DFT results

clean p(2×2)-reconstructed Si(100) surface with asymmetric (buckled) dimers after uptake of 3.4 F atoms/nm², removal of one surface atom as SiF4(g), 1.18 nm² supercell by HSE06//r2SCAN+rVV10 (remark: not checked against measurements; an upper bound) → removal energy (at the easiest site found, with any ligands taken from the surface) 4.26 eV
Si0.5Ge0.5(100), with OH on each dimer's Si and H on its Ge, on alternate sides of the row, after replacing 0.8 OH per nm² by F, removal of one surface atom as SiF(g), 1.23 nm² supercell by HSE06//r2SCAN+rVV10 (remark: not checked against measurements; an upper bound; one random arrangement of the alloy) → removal energy (at the easiest site found, with any ligands taken from the surface) 5.92 eV